Simulation summary

Formula  Space group  Method  Electronic permittivity by r2SCAN
BaPbHgF6  P-6  r2SCAN  3.25
Rb3P7 (trirubidium heptaphosphide)  No. 76  r2SCAN  3.96
Sr4PbCeO8  P2/m  r2SCAN  4.17
LaI3 (lanthanum(III) iodide)  No. 176  r2SCAN  5.19
triclinic dimagnesium diborate  -  r2SCAN  2.69
K2CdN12  No. 121  r2SCAN  1.86
Li(NH3)Cl (monoamminelithium chloride)  No. 4  r2SCAN  2.34
AlLaH6  No. 166  r2SCAN  5.57